First-principles data

Experiment gives BN (F-43m) a zone-centre TO phonon of 130.9 meV (zincblende). When BN in F-43m is calculated with vdW-DF3-opt2, the TO phonon at Γ is 1035 cm⁻¹. We ran r2SCANh on sanmartinite (zinc tungstate) (remark: the highest polar mode's) and found that its TO phonon at Γ is 880 cm⁻¹. We ran SCAN on indium monotelluride (InTe) in Fm-3m, #225 and found that its TO phonon at Γ is 83.3 cm⁻¹. As measured, AlSb (F-43m) has a zone-centre TO phonon of 319 cm⁻¹ (zincblende). When B3 aluminum antimonide is calculated with PET-OMAD, harmonic, on a structure that the potential relaxed and DFT didn't, the TO phonon at Γ is 309 cm⁻¹. When ZnS (F-43m) is measured, the zone-centre TO phonon is 273 cm⁻¹ (zincblende, 300 K). When sphalerite (zinc(II) sulfide) is calculated with revPBE+D3, the TO phonon at Γ is 286 cm⁻¹. When PbS (Fm-3m) is measured, the zone-centre TO phonon is 67 cm⁻¹ (NaCl type, 77 K). When rock-salt lead sulphide is calculated with r2SCAN+D3, the TO phonon at Γ is 58.4 cm⁻¹. Experimentally, NaF (Fm-3m) has a zone-centre TO phonon of 234 cm⁻¹. We ran vdW-DF-cx on rock-salt sodium fluoride and found that its TO phonon at Γ is 238 cm⁻¹. We ran LDA on perovskite potassium cobalt trifluoride (remark: the highest polar mode's) and found that its TO phonon at Γ is 486 cm⁻¹.